Computed values

a search for surface states (r2SCAN+rVV10) predicts that MgZnBe2Se3S (Pm, no. 6) (face: (0 1 0)) has a theoretical gap at the face of 3.15 eV. a search for surface states (r2SCAN) gives ordered Ga0.5Al0.5As (Pmc2_1, no. 26) (face: (0 1 0)) a theoretical gap at the face of 1.33 eV.